Formula, Case, Theory, Remark, Vertical level above valence band of In0.5Ga0.5As (charge +2 to +1) [eV], Relaxation energy after the vertical transition (charge +2 to +1) [eV], Vertical level above valence band of In0.5Ga0.5As (charge +1 to +2) [eV], Relaxation energy after the vertical transition (charge +1 to +2) [eV], Mass-weighted displacement ΔQ between the charge states (+2/+1) [amu^½ Å]
As_Ga centre near the interface of Al2O3-capped In0.5Ga0.5As(110), "5.0 Å into the In0.5Ga0.5As from interface 2, the lower (110) face of In0.5Ga0.5As against Al2O3, at a site bonded to 4 As", HSE06, one site in one model; this method missed its lab check, 0.31, 0.20, -0.09, 0.19, 2.6